DFT results

At the DFT (r2SCAN) level, Ta2Ge [Pnma] shows an equilibrium crystal shape (ECS) elongation of 1.03, a flatness of the Wulff construction of 1, an area fraction of the dominant facet family in the Wulff shape of 39 %, an average surface energy γ_avg of the Wulff particle of 2.204 J m⁻², a nanoparticle formation energy (size 5 nm) of -0.087 eV atom⁻¹ and a sphericity Ψ of the equilibrium particle shape of 0.94. According to DFT (r2SCAN), W2CuAl5 [P-4m2] has a r.m.s. velocity on the Fermi surface of 2.53 10⁵ m/s, an ωp,a of 0.61 eV, an unscreened plasma frequency along b of 0.61 eV and an unscreened plasma frequency along c of 1.59 eV. At the DFT (r2SCAN) level, AgB3O5 [#33] shows an elastic shear modulus of 59 GPa and a Young's modulus of elasticity of 153 GPa. At the DFT (r2SCAN) level, Ta3Os2 (310) [#35] shows a surface energy of 3.17 J m⁻².